Calculated properties

RPBE-D3//r²SCAN+rVV10 gives HF adsorbed on fluorinated α-Al$_{2}$O$_{3}$(1$\bar{1}$02) with 8.2 terminal F and 8.2 bridging F per nm² (coverage 0.82 per nm², intact) (remark: not checked against measurements; partly dissociated, with a bond stretched by over 18%; the surface is metastable, as it has a lower form; a bond of the surface opens) an E$_{ad}$ (negative values indicate attraction to the surface) of -1.09 eV.
rev-vdW-DF2//r²SCAN+rVV10 gives Zr(NEt2)4 adsorbed on α-cristobalite SiO2(101) with 4.9 single silanols per nm² (coverage 0.61 per nm², intact) (remark: the same calculation in r2SCAN+rVV10 missed its lab check; at best metastable, as a reacted form is lower in r2SCAN+rVV10) an E$_{ad}$ (negative values indicate attraction to the surface) of -0.98 eV.
vdW-DF2 predicts that SiMe3(OMe) adsorbed on Ru(0001), with a full layer of H in fcc hollows (coverage 0.99 per nm², intact) (remark: not checked against measurements) has an E$_{ad}$ (negative values indicate attraction to the surface) of -0.44 eV.
HSE06-D3//r²SCAN+rVV10 predicts that HCHO adsorbed on amorphous HfO2 with 6.7 OH per nm² (coverage 0.84 per nm², intact) (remark: not checked against measurements; one small patch, and a learned potential made the glass; at best metastable, as a reacted form is lower in r2SCAN+rVV10; a bond of the surface opens) has an E$_{ad}$ (negative values indicate attraction to the surface) of -0.92 eV.
rev-vdW-DF2//r²SCAN+rVV10 gives SiH(NMe2)3 adsorbed on Si(111), with one H on each top Si atom (coverage 0.87 per nm², intact) (remark: not checked against measurements) an E$_{ad}$ (negative values indicate attraction to the surface) of -0.49 eV.
r²SCAN+rVV10//rev-vdW-DF2 gives F-precovered Mo(110) (7.1 F per nm²) with adsorbed H$_{2}$ (1.12 nm² cell) (remark: the same calculation in rev-vdW-DF2 missed its lab check on clean surfaces; the layer rearranges into a higher form than its reference, and a lower one may exist) an adsorption energy, with more negative values meaning stronger binding of -0.23 eV.